[DFT (r2SCAN)] amorphous GaZnO_x (Ga/Zn = 1/1), 13 O atoms (those within 4 Å of the defect) at an O vacancy (charge 0; the missing O was bonded to 2 Ga and 1 Zn; nearest metals Ga at 1.4 Å, Zn at 1.9 Å, Ga at 2.0 Å, Ga at 3.3 Å and Ga at 3.4 Å) (remark: not checked against measurements; a learned potential made the glass): mean initial-state O 1s binding-energy shift (relative to the same atoms without the defect) = -0.08 eV
[r2SCAN+rVV10//rev-vdW-DF2] Ir(CH₂CHCH₂)₃(ads) → Ir(CH₂CHCH₂)₂(ads) + CH₂CHCH₂(ads) on O-covered Ir(111), initial O coverage 5.0 atoms nm⁻², in-plane cell area 1.61 nm² (remark: the same calculation in rev-vdW-DF2 missed its lab check on clean surfaces' barriers; DFT didn't follow the whole path; the clean surface's value is doubtful; it binds differently on the clean surface): energy of the transition state less that on the clean surface, both relative to the gas = 0.09 eV
[r2SCAN+rVV10] a-Na₂Si₂O₅, reaction Na-O + NH3 → Na-NH2 + H-O of one molecule with one Na-O bond, one reaction site selected for a low transition state, bond length 2.27 Å, 4 O on the attacked Na, 1 Si and 3 Na on the leaving O, angles to that bond at O of 88°, 120° and 139° (remark: barely checked against measurements; a learned potential made the glass; other bonds change too; probably about 0.2 eV too low, to judge by coupled cluster on molecules; the search is unsure in glasses with a metal; includes a lasting rearrangement of the glass; a higher saddle may lie on the way): transition-state energy (relative to the free gas and the empty glass) = 0.34 eV
[rev-vdW-DF2//r2SCAN+rVV10] GaP(110) surface without adsorbates, reaction Mg (adatom) + Ga (top layer) → Mg (top layer) + Ga (adatom) (an adatom's exchange into the top layer), A = 1.25 nm² per surface cell (remark: not checked against measurements): reverse barrier = 1.09 eV
[DFT (r2SCAN)] Ru₂Al₃ (space group I4/mmm, tetragonal), unsupported 2.86-nm-thick nanosheet with (001) faces, made, 20 atomic planes, both surfaces ending in Al 1.26 Å above the adjacent Ru plane as cut: relaxed interlayer spacing (layers 1 and 2 from the top) = 1.161 Å, relaxed interlayer spacing (layers 2 and 3 from the top) = 1.558 Å, relaxed interlayer spacing (layers 3 and 4 from the top) = 1.487 Å
[DD-PBE0 on HSE06 geometries] hexagonal La2O3 (space group P-3m1), Zr on La's site next to interstitial O, charge +2, spin 1/2, about C1 symmetry, nucleus: O with 1 O at 1.33 Å, 1 Zr at 2.33 Å and 3 La at 2.57 to 2.97 Å, part of the defect and with the most spin: isotropic ¹⁷O hyperfine coupling a = -43.9 MHz, axial ¹⁷O hyperfine coupling b (A∥ = a + 2b) = -86.3 MHz, net spin on the atom (in its Voronoi cell) = 0.468 electrons
[PBE0-D3(BJ)/SMD//B3LYP-D4] wet-etch step in which H₃PO₄ in water breaks the Si-O bond of the SiO₂ cluster model Si(OSiH₃)(OH)₂-OSiH₃, 1 M etchant, 4 more waters treated explicitly, associative channel (remark: this method missed its lab check): Gibbs energy of the reactant complex relative to the separated reactants (25 °C) = 10.6 kJ/mol, Gibbs energy of the first transition state relative to the separated reactants (Si-O forms, 25 °C) = 54.7 kJ/mol, Gibbs energy of the first intermediate relative to the separated reactants (adduct, 25 °C) = 47.4 kJ/mol, Gibbs energy of the second intermediate relative to the separated reactants (adduct, 25 °C) = 67.3 kJ/mol, Gibbs energy of the product complex relative to the separated reactants (25 °C) = 21.7 kJ/mol
[LAK on r2SCAN geometries] amorphous oxide with a metal composition of In:Ga:Zn = 1:4:1, Ga atom (bonded to 4 O; 3.29 Å from the defect) at interstitial H (charge -1; as H on metal; nearest metals Ga at 1.8 Å, In at 1.9 Å, Ga at 2.2 Å, Ga at 3.2 Å and Ga at 3.3 Å) (remark: such values missed their lab check; a learned potential made the glass; usually not the lowest form at this charge; includes a lasting rearrangement of the glass): quadrupole coupling C_Q of ⁷¹Ga = -13.6 MHz
[hybrid DFT (HSE06)] HfO₂ (space group Pca2₁, orthorhombic), yttrium-on-hafnium substitution neighboring a zirconium-on-hafnium substitution, charge 0, spin 1/2, about C1 symmetry, nucleus: Hf with 7 O at 2.03 to 2.25 Å, 2.25 Å from the atom with the most spin (remark: the electron may be partly the host's own; the isotropic part lacks core polarization): principal ¹⁷⁷Hf hyperfine value (smallest in size) = -8.65 MHz, principal ¹⁷⁷Hf hyperfine value (middle in size) = -9.28 MHz, principal ¹⁷⁷Hf hyperfine value (largest in size) = -9.76 MHz
[G0W0 from r2SCAN + r2SCAN relaxation energies] rhombohedral LaAlO₃ (space group R-3c, rhombohedral), molybdenum interstitial (remark: a lower state may be missing; less sure for a partly filled d or f shell; r2SCAN misplaces the host's 4f levels; a charge may not be stable; the host's gap may be too narrow; not converged with the cell's size; not checked against measurements): transition level above valence band (-1/-2) = 5.69 eV
[binary-encounter-Bethe (BEB) theory on G0W0 levels//ωB97X-D3(BJ)] gaseous HfH(NMe2)3, name: tris(dimethylamido)hydridohafnium (remark: not checked against measurements): peak total electron-impact ionization cross section = 31.7 Å², electron energy at the peak of the ionization cross section = 72 eV
[r2SCAN+rVV10] Si(110), with one H on each top Si atom, etch step (*Si)(*SiH)Si(OH)2 + H2O2(g) → (*Si)Si(OH)3 + *SiH(OH) (H2O2 breaking the Si-Si chain bond; once the site has reacted with 1 H2O), 1.25 nm² cell: zero-point correction to the reaction energy (from the separated reactants to the product) = 0.07 eV